DFT results

Calculations on the (110) facet of C15 Laves phase V2Ta with r2SCAN yield a γ_surf of 2.90 J/m2. With r2SCAN, we obtain for the (001) facet of Ni2GdB2 (I4/mmm) a γ_surf of 1.83 J/m2. With r2SCAN, we obtain for the (311) surface of Mg7In5 (C2/m) a γ_surf of 0.56 J/m2. Calculations on the (001) facet of scheelite-type VScO4 (I4_1/a) with r2SCAN yield a γ_surf of 0.70 J/m2. With r2SCAN, we obtain for the (010) facet of Ti6Ge5 (Ibam) a γ_surf of 1.59 J/m2. With r2SCAN, we obtain for the (110) surface of Ga8Sb7P (F-43m) a γ_surf of 0.55 J/m2. Calculations on the (021) facet of AlZrAu2 (Pmmn) with r2SCAN yield a γ_surf of 1.26 J/m2. Calculations on the (100) facet of Si2CN4 (Aea2) with r2SCAN+rVV10 yield a γ_surf of 1.50 J/m2. With r2SCAN+rVV10, we obtain for the (100) facet of AlNaTe2 (I4/mcm) a γ_surf of 0.26 J/m2. Calculations on the (100) facet of RhSc3C4 (C2/m) with r2SCAN yield a γ_surf of 1.79 J/m2. With r2SCAN+rVV10, we obtain for the (011) facet of β-BeO2H2 a γ_surf of 0.75 J/m2. Calculations on the (10-10) facet of Zn3Ni2Sc3 (P-62m) (no spin) with r2SCAN yield a γ_surf of 1.53 J/m2. With r2SCAN, we obtain for the (11-22) surface of Bi2O3 (P-3m1) (remark: perhaps lowered by a distortion) a γ_surf of 0.23 J/m2. With r2SCAN, we obtain for the (11-24) facet of Sr3SbBO3 (P6_3/mmc) a γ_surf of 0.87 J/m2. Calculations on the (21-30) facet of GaFeMn (P6_3/mmc) with r2SCAN yield a γ_surf of 1.77 J/m2. Calculations on the (001) surface of Pd9Si2 (Pnma) with r2SCAN yield a γ_surf of 1.50 J/m2. Calculations on the (210) facet of SnCo4S8 (F-43m) (no spin) with r2SCAN yield a γ_surf of 0.54 J/m2. With r2SCAN, we obtain for the (112) facet of ZrCa2F8 (I-42m) a γ_surf of 0.57 J/m2. Calculations on the (001) facet of Pd2S3 (Pmmn) with r2SCAN+rVV10 yield a γ_surf of 0.13 J/m2. Calculations on the (001) facet of Sn2Na2S3 (C2/m) with r2SCAN+rVV10 yield a γ_surf of 0.15 J/m2. Calculations on the (201) surface of SrMn2F6 (Pnma) with r2SCAN+U yield a γ_surf of 0.55 J/m2. With r2SCAN, we obtain for the (010) facet of ordered In0.25Al0.75N (Cm) a γ_surf of 1.96 J/m2. Calculations on the (201) facet of RhPS (P2_13) with r2SCAN+rVV10 (remark: may be polar) yield a γ_surf of 2.03 J/m2. Calculations on the (211) facet of δ-TaN with r2SCAN (remark: perhaps lowered by a distortion) yield a γ_surf of 1.40 J/m2. Calculations on the (20-21) facet of BiBaNa (P-62m) with r2SCAN yield a γ_surf of 0.53 J/m2. With r2SCAN+rVV10, we obtain for the (100) surface of Zn5TeSe4 (I-4m2) a γ_surf of 0.51 J/m2. With r2SCAN, we obtain for the (102) surface of CeCr2Si2C (P4/mmm) a γ_surf of 1.67 J/m2. Calculations on the (21-30) facet of Pt2Ba5O9 (P321) with r2SCAN (remark: may be polar) yield a γ_surf of 0.86 J/m2. With r2SCAN, we obtain for the (20-1) facet of In5RbS8 (C2/m) a γ_surf of 0.28 J/m2. With r2SCAN+rVV10, we obtain for the (110) facet of Te3Se (C2/m) a γ_surf of 0.20 J/m2. With r2SCAN, we obtain for the (201) surface of Rb2KAlO3 (Cmme) a γ_surf of 0.54 J/m2. With r2SCAN, we obtain for the (20-1) facet of AlFe4Ge (C2/m) a γ_surf of 1.83 J/m2.